PtRhNiAl₃ (space group I4/mmm, No. 139) | DFT-r2SCAN (remark: doubtful: the cell and its end members may not have kept one structure) | mixing energy relative to Rh₂NiAl₃ and Pt₂NiAl₃ in the P4/mmm structure -4.893 meV atom⁻¹
Pt₃RhNi₂Al₆ (space group I4mm, No. 107) | DFT-r2SCAN (remark: doubtful: the cell and its end members may not have kept one structure) | mixing energy relative to Rh₂NiAl₃ and Pt₂NiAl₃ in the P4/mmm structure -4.224 meV atom⁻¹